{"formula": "gas-phase dissociative electron attachment e⁻ + CuH(acac) → Cu(acac) + H⁻", "case": "acac: acetylacetonato", "xc": "PBE0-D3(BJ)//ωB97X-D3(BJ)", "remark": "not checked against measurements", "thermochemical threshold energy at 0 K [eV]": 1.36}
{"formula": "dissociative electron attachment to gas-phase TaHF4 yielding F⁻ and TaHF3", "xc": "r²SCAN-D4//ωB97X-D3(BJ)", "remark": "not checked against measurements", "thermochemical threshold energy at 0 K [eV]": 2.88}